{"compound": "Pb6SnTe7", "space_group": "R-3", "method": "PBE", "V/N [Å³/atom]": 35.1}
{"compound": "PbGe2SiO8", "space_group": "C2", "method": "SevenNet-l3i5 (machine-learned potential)", "V/N [Å³/atom]": 16.5}